Calculated properties

Formula; Space group; Functional; Remark; E_mix (ref. ScRhGe and ScAgGe, both P-62m) [meV/atom]
Sc3Ag2RhGe3; Amm2; optB86b-vdW; doubtful: it includes the strain energy of another functional's geometry; 25.46